DFT results

monoclinic BiCsF4 (#14) | rev-vdW-DF2 | magnetization M: 0.00 μ_B/atom
rhombohedral SnCdS2 (#166) | DFT (r2SCAN) | volume per atom: 22.5 Å^3/atom
ZrBe2 (P63/mmc) | isotropic Eliashberg theory in PBEsol | superconducting transition temperature from isotropic Eliashberg theory: 0.0 K
AcPO4 (Cmcm) | PET-OMat, Reuss's bound at 300 K (on a structure that the potential relaxed and DFT didn't) | MLIP-predicted bulk modulus (Reuss average) at room temperature: 86 GPa
hexagonal Al9Ir2Ba (#191) | DFT (r2SCAN) | electrical resistivity at 300 K: 21.0 μΩ-cm
orthorhombic U2CsSe6 (#71) | r²SCAN+rVV10 (remark: the magnetic order is undecided) | magnetization M: 0.46 μ_B/atom
orthorhombic InTeCl (#58) | G0W0 with spin-orbit coupling | calculated electronic band gap: 2.76 eV
rhombohedral HfAs2O7 (#148) | hybrid DFT (HSE06) | calculated minimum direct energy gap: 6.40 eV
monoclinic Sb2O2IBr (#8) | r²SCAN with spin-orbit coupling | proportion of conduction band edge spin polarization along one axis, r2SCAN meta-GGA: 89 % | spin splitting at the bottom of the conduction band with the r2SCAN meta-GGA: 22 meV | VB-edge spin splitting Δv from r2SCAN: 188 meV | r²SCAN linear spin-splitting constant α_CBM: 0.25 eV Å | valley splitting energy at the top of the valence band with the r2SCAN meta-GGA: 188 meV
cubic InLiSb (#216) | DFT (LDA) | magnetization M: 0.00 μ_B/atom
ZrSiP (Pnma), wavelength: 633, thickness: 10 | PBEsol, from the optical spectrum | free-carrier plasma energy: 3.90 eV
Nd4Ti3O12 (R-3) | DFT (PBEsol) | volume per atom: 11.7 Å^3/atom